DFT results

Q: What does r2SCAN+rVV10//rev-vdW-DF2 give for the reaction O2* → 2 O* on Ru(0001) precovered with 2.0 tmm per nm² (1.02 nm² cell, tmm: trimethylenemethane) (remark: the same calculation in rev-vdW-DF2 missed its lab check on clean surfaces' barriers; any barrier to entering the layer is left out; no saddle, as the path falls straight to the products; the top lies below the separated reactants or products)?
A: The apparent barrier along the proposed path, referenced to the gas-phase reactant is -2.46 eV.

Task: estimate the transition-state theory on HSE06-D3(BJ)//r2SCAN+rVV10 result for the reaction O-H* + Ta(NMe2)5 → O-Ta(NMe2)4* + HNMe2 (Ta(NMe2)5 = pentakis(dimethylamido)tantalum) at a full inhibitor layer of acetic acid (bound by AcOH + OH* → C2H3O2* + H2O; 3.4 per nm²), less one molecule per cell, on amorphous SiO2 with 4.1 OH per 100 Å² of surface (1.45 nm² cell, gas at 10 Pa) (remark: not checked against measurements; from a constrained structure, not a true saddle; one patch of a glass that a learned potential made; the slab has a lower form; with estimated vibrations).
Answer: Arrhenius activation energy of the surface reaction starting from the adsorbed state at 250 °C 0.41 eV, log10[k(250 °C)/s⁻¹] for the adsorbed precursor state reacting 8.8 and log10 of the reactive sticking probability at 250 °C -6.3

Task: estimate the r2SCAN + one-dimensional multiphonon theory with HSE06 coupling result for Cr_Zr in monoclinic zirconia (P2_1/c) (net spin 3 μB at charge -1 and 4 μB at charge -2) (remark: one vibration describes it poorly; the host also self-traps holes; from an extrapolated curve; other routes probably dominate; such values missed their lab check badly, and real capture can be far faster).
Answer: hole-capture cross section of the -2 charge state at 300 K, direct multiphonon process 7.3e-23 cm²

Q: What does r2SCAN give for ScNi2In (Fm-3m) (r2SCAN structure)?
A: The specific Sharvin conductance, (001) plane is 0.734 ×10¹⁵ S/m², the specific Sharvin conductance, (110) plane is 0.819 ×10¹⁵ S/m² and the specific Sharvin conductance, (111) plane is 0.878 ×10¹⁵ S/m².

Q: What does r2SCAN give for an O atom (bonded to 1 In, 2 Ga and 1 Zn; 3.36 Å from the defect) at interstitial H (charge +1; as a hydroxyl; nearest metals Ga at 2.4 Å, Zn at 2.5 Å, Zn at 2.6 Å, In at 2.9 Å and Zn at 2.9 Å) in amorphous InGaZnO4 cooled from the melt at 270 K/ps (remark: not checked against measurements; a learned potential made the glass; includes a lasting rearrangement of the glass; without the cell's charged background, about 0.2 eV higher per unit of positive charge; with the core hole its sign may differ)?
A: The initial-state O 1s core-level shift (CLS) from the mean O binding energy in the defect-free film is 0.74 eV and the initial-state O 1s core-level binding energy shift relative to the same atom in the defect-free structure is 0.03 eV.

Q: What does r2SCAN+rVV10 give for the band of the Si-H stretch of SiH bonded to three Si (3 modes per cell) at the reacting site before the step Si-H* + Hf(NEtMe)4 → Si-Hf(NEtMe)3* + HNEtMe on dimerized Si(100) slab (2×1 reconstruction, one terminal H per dimer atom) (1.2 nm² cell)?
A: The avg. bond length (stretching bonds) is 1.493 Å and the longitudinal Cartesian force constant between the bonded atoms is 16.1 eV/Å².

Task: estimate the HSE06 on r2SCAN+rVV10 geometries result for a free-standing slab model of the (101) surface of polar orthorhombic Pmn2_1 HfO2 containing 5 cation layers (indexed on a 3.4 × 5.1 × 3.8 Å cell, bare, faces named by its polarization as cut) (remark: not checked against measurements; the film left that phase as it relaxed, and what it became depends on the search).
Answer: slab energy in excess of the bulk crystal divided by the total area of both surfaces 1.256 J/m², excess energy over the monoclinic bulk crystal (space group P21/c) 545.2 meV per cation and vacuum level difference between the polar faces (positive minus negative) -0.04 eV

Q: What does PBEsol ΔSCF on r2SCAN+rVV10 geometries give for a C atom (in C6H18N3Ti; bonded to 3 H and N; one of 6 alike) of the adsorbed product of the step Ti(NMe2)4 → Ti(NMe2)3* + NMe2* on Mo(110), with half a layer of O in threefold hollows (2×1) (coverage 0.89 per nm²) (remark: its lab check passed, but had no case like this; the product may have lower forms)?
A: The Fermi-referenced C 1s XPS binding energy calibrated to a single measured peak is 285.31 eV.

Task: estimate the rev-vdW-DF2 result for the reaction SiH2* → SiH* + H* on Cu(111).
Answer: Si-H separation at the saddle point for the dissociating bond 2.06 Å, magnitude of the TS imaginary frequency with the slab atoms held fixed 454 cm^-1, q_ads(TS), net Bader charge 0.07 e and ZPE correction to the forward barrier -0.07 eV

Q: What does HSE06 on r2SCAN geometries give for SnO2 (P42/mnm) with W on 4.17% of the Sn sites (1.1×10²¹ cm⁻³) (periodic array of neutral dopants, at the undoped r2SCAN lattice, no spin-orbit coupling) (remark: this method missed its lab check; dopant states pin the Fermi level, so the carrier count is an estimate)?
A: The absorption-edge blueshift of the pristine host in the rigid-band approximation (RBA) at equivalent electron doping is 1.238 eV, the optical effective mass of the undoped host in the rigid-band approximation at the same electron concentration is 0.354 m_0 and the unscreened ħω_p (undoped host, rigid bands, same electron concentration) is 1.76 eV.

Task: estimate the r2SCAN+rVV10//rev-vdW-DF2 result for the reaction Pt(acac)2(g) + 1/2 Si2H6(g) → PtSi(s) + 2 CH3C(O)CHCCH2(g) + 1/2 H2(g) + 2 H2O(g) (acac: acetylacetonate) (remark: this method missed its lab check, putting depositions too far uphill).
Answer: electronic reaction energy ΔEr 0.88 eV, thermodynamic driving force as ΔG of reaction at 200 °C, each gas at 1 bar -1.73 eV, thermodynamic driving force as ΔG of reaction at 300 °C, each gas at 1 bar -2.24 eV and thermodynamic driving force as ΔG of reaction at 400 °C, each gas at 1 bar -2.75 eV

Task: estimate the r2SCAN+rVV10 result for polar orthorhombic (Pca21) Hf0.5Zr0.5O2 with Sn on 6.25% of the cation sites ((001) film at -2% biaxial strain, one quasi-random Hf15Zr15Sn2O64 cell, single domain, axis 1 the long one and 3 along the polarization as counted from fluorite) (remark: not checked against measurements).
Answer: C44 98 GPa, C55 103 GPa and C66 152 GPa

Q: What does r2SCAN+rVV10 give for the etch step *Al + *NH2 + HF(g) → *Al-F + NH3(g) (HF turning NH2 into NH3) on AlN(0001), with NH2 on three in four of the top Al atoms and NH3 on the rest (1.00 nm² cell) (remark: not checked against measurements; a higher saddle may lie on the way; the polar slab has an unscreened field; the saddle covers only a later part of the step; the saddle covers only part of the step)?
A: The reverse barrier height measured from the adsorbed product state is 1.23 eV.

Q: What does HSE06 on r2SCAN geometries give for an extra Na atom in amorphous Y2Si2O7 (Fermi level at mid-gap) (remark: not checked against measurements; a learned potential made the glass)?
A: The preferred charge state is 1 e.

Task: estimate the r2SCAN-D4//ωB97X-D3(BJ) result for dissociative electron attachment to gas-phase Mo(CO)3 producing Mo(CO)2⁻ and CO (remark: not checked against measurements).
Answer: reaction threshold energy from thermochemistry at 0 K 1.41 eV

Q: What does scalar-relativistic r2SCAN give for the N–As pair (neutral atoms, isolated) (lowest electronic state found)?
A: The relative energy E_rel of the second-lowest vs. the lowest electronic configuration found at 0.125 Å is 0.25 eV, the relative energy E_rel of the second-lowest vs. the lowest electronic configuration found at 0.15 Å is 0.11 eV, the relative energy E_rel of the second-lowest vs. the lowest electronic configuration found at 0.2 Å is 0.59 eV, the relative energy E_rel of the second-lowest vs. the lowest electronic configuration found at 0.25 Å is 0.81 eV, the relative energy E_rel of the second-lowest vs. the lowest electronic configuration found at 0.3 Å is 0.35 eV and the relative energy E_rel of the second-lowest vs. the lowest electronic configuration found at 0.35 Å is 0.81 eV.

Task: estimate the LC-ωPBE-D3(BJ)/SMD//B3LYP-D4 with no outer waters result for the aqueous complexation reaction [Mg(H2O)6]2+ + NH2OH = [Mg(NH2OH)(H2O)5]2+ + H2O (ligand, in any protonation state: hydroxylamine) (remark: the same calculation in ωB97M-V/SMD missed its lab check; the method's mean absolute error on like measurements is 8.8 log units).
Answer: log₁₀ K_bind (25 °C) -0.7

Task: estimate the rev-vdW-DF2 result for hexafluoroacetylacetone (enol) adsorbed on bare β-Mo2N(001) (coverage 0.69 per nm², intact) (remark: the surface is metastable, as it has a lower form).
Answer: shortest bond from adsorbate O to surface Mo 2.09 Å

Task: estimate the HSE06-D3(BJ)//r2SCAN+rVV10 result for the reaction PH3(g) + H* → PH2* + H2(g) (exchange with a surface group; the two bonds swap partners) at a surface Si atom on H-covered Si(001)-2×1, with one C atom just under the site (2.36 nm² cell) (remark: not checked against measurements).
Answer: adsorption energy before reaction (negative if bound) -0.28 eV, ΔE_rxn from the separated reactants to the separated products -0.32 eV, product-complex energy relative to the separated reactants (products adsorbed, not yet desorbed) -0.38 eV and desorption energy of the gas-phase product 0.06 eV

Q: What does r2SCAN give for the recoil ejection of N from the surface of rearranged form of bare β-Si3N4(0001) (kick along the outward normal to the N atom, which has 2 N-Si bonds to the surface and is outermost, 1.50 nm² cell at 0 K)?
A: The mean length of its N-Si bonds to the surface (before the kick) is 1.65 Å, the q(N) of the kicked atom (Bader partitioning, before recoil) is -2.13 e and the average QTAIM charge of the Si atoms directly bonded to it before the impulse is 2.95 e.

Q: What does HSE06 on r2SCAN geometries give for an In atom (bonded to 6 O at 2.10 to 2.49 Å) in amorphous InGaZnO_x (In/Ga/Zn molar ratio 2/1/1) (defect-free, quenched sample 2) (remark: such values missed their lab check, which had only other elements; a learned potential made the glass)?
A: The ¹¹⁵In quadrupolar coupling constant C_Q is 244 MHz.

Task: estimate the PBEsol on rescaled r2SCAN geometries result for a free-standing (10-10) slab, 1.26 nm thick, of tungsten carbide (WC) (P-6m2) (10 atomic layers, unlike faces with the top one C-terminated, 300 K, current along [0001]) (remark: not checked against measurements; functionals differ widely on its moments).
Answer: ballistic electrical conductance per unit transverse length 10.6 G₀/nm, Sharvin conductance per unit cross section GSh/A 0.656 ×10¹⁵ S/m², ballistic conductance per area normalized to the bulk value 2.68 and relative conductivity σ/σ_bulk (constant-τ approximation, same τ for both) 2.09